Computed values

compound	symmetry	system	theory	remark	result
In-Ga-Zn oxide (amorphous, 5:1:3 metal atomic ratio)	-	O atom (bonded to 1 In and 2 Ga; 3.19 Å from the defect) at interstitial H (charge +1; as a hydroxyl; nearest metals In at 2.3 Å, In at 2.5 Å, In at 2.6 Å, Ga at 2.6 Å and In at 3.2 Å)	DFT-r2SCAN	not checked against measurements; a learned potential made the glass; without the cell's charged background, about 0.2 eV higher per unit of positive charge; with the core hole its sign may differ	initial-state O 1s core-level binding energy shift relative to the O average in the defect-free film 0.41 eV; initial-state ΔBE(O 1s) vs. the same atom without the defect 0.04 eV
cubic dysprosium oxide	-	substitutional Ga impurity at the Dy site, lattice site of multiplicity 8 and Wyckoff letter a, bonded to 6 O, bond lengths averaging 2.28 Å	DD-RSH-CAM	-	closest gallium–oxygen distance, charge state +2 1.88 Å; Ga off-site displacement, q = +2 0.38 Å; closest gallium–oxygen distance, charge state 0 2.06 Å; Ga off-site displacement, q = 0 0.01 Å
monoclinic gallium oxide	-	substitutional Mn impurity at the Ga site, 6-fold O-coordinated Ga site, mean distance 2.00 Å, total magnetic moment 3 μB for q = +1 and 4 μB for q = 0	DFT-HSE06	the host also self-traps holes; such values missed their lab check	emission bandwidth at 0 K for hole capture by a center of charge 0 0.56 eV
the gas-phase dissociative ionization e⁻ + InMe3(NH3) → InMe3⁺ + NH3 + 2 e⁻	-	-	ωB97M-V//ωB97X-D3(BJ)	not checked against measurements	0 K thermochemical threshold energy 8.69 eV
cubic indium oxide	-	N at an interstitial site	DFT-HSE06	-	closest nitrogen–oxygen distance, charge state +3 1.25 Å; closest nitrogen–oxygen distance, charge state +2 1.34 Å; closest nitrogen–oxygen distance, charge state +1 1.24 Å; closest nitrogen–oxygen distance, charge state 0 1.34 Å
methylated a-SiO2 slab modeling SiOCH, bearing 2.8 Si-CH3 groups and 1.4 OH groups per nm²	-	Mo(CO)6 adsorbed, surface cell area 1.45 nm²	optB88-vdW//r2SCAN+rVV10	not checked against measurements; one patch of a glass that a learned potential made; the slab may have a lower form	non-dissociative adsorption energy (negative if bound) -0.75 eV
gaseous SnH2(NH3)	-	name: amminedihydridotin	ωB97M-V//ωB97X-D3(BJ)	-	change in cation energy upon geometry optimization from the neutral structure -0.50 eV
H-passivated Si0.75Ge0.25(001)-2×1, except at the reaction site, pseudomorphic to Si with −1.0% in-plane strain	-	reaction SiHCl3(g) → SiHCl2* + Cl* (dissociative adsorption) at the two atoms of one dimer (bare Ge and bare Ge), 2.36 nm² supercell	transition-state theory on r2SCAN+rVV10	this method missed its lab check on barriers; one random arrangement of the alloy	log10 of the reaction rate per free site in s⁻¹ from the gas at 1 Torr and 400 °C 0.5; log10 of the reaction rate per free site in s⁻¹ from the gas at 1 Torr and 600 °C 0.6; log10 of the reaction rate per free site in s⁻¹ from the gas at 1 Torr and 800 °C 0.8; log10 of the reaction rate per free site in s⁻¹ from the gas at 1 Torr and 1000 °C 0.9; log10 of the rate constant in s⁻¹ from the adsorbed state at 400 °C 8.8; log10 of the rate constant in s⁻¹ from the adsorbed state at 600 °C 9.4
reaction Ru(cymene)(tmm)* + O* → Ru(CH2C(CH)CH2)(cymene)* + OH* on Ru(0001)	-	cymene: p-cymene, tmm: trimethylenemethane	rev-vdW-DF2	this method missed its lab check	activation energy E_a (reference: reactants adsorbed separately) 1.25 eV
calcium disilicide	R-3m, rhombohedral	Ca-on-Si antisite, site of multiplicity 6 and symmetry 3m, lowest such form found	RPBE + dilute-defect thermodynamics with r2SCAN vibrations	not checked against measurements	base-10 logarithm of the equilibrium number of defects per lattice site at 400 °C in the stoichiometric compound -25.9; log₁₀ of the thermal-equilibrium defect concentration per lattice site at 400 °C for an 0.2 at.% Ca excess -16.6; log₁₀ of the thermal-equilibrium defect concentration per lattice site at 400 °C for an 0.2 at.% Si excess -30.6
Cu	Fm-3m	adsorbed atomic O on the (111) surface, unreconstructed, with the B step (close-packed, with a triangular microfacet), on the vicinal (332) surface with terraces 11.7 Å wide, one O per 7.6 Å of step, with O in the terrace's middle, in an hcp hollow, bonded to 3 Cu of the terrace	DFT-PBEsol	not checked against measurements	relative energy ΔE with respect to the most favorable terrace site 0.09 eV
monoclinic (P21/c) Hf0.5Zr0.5O2 with Y on 6.25% of the cation sites and compensating vacancies on 1.56% of the O sites	-	clamped to the polar phase's (001) plane at +1% biaxial strain, in its own lowest orientation, one quasi-random Hf15Zr15Y2O63 cell	r2SCAN+rVV10	-	mean Bader net atomic charge on yttrium 2.24 e; mean Bader net atomic charge on hafnium 2.72 e; mean Bader net atomic charge on zirconium 2.68 e; mean Bader net atomic charge on oxygen -1.36 e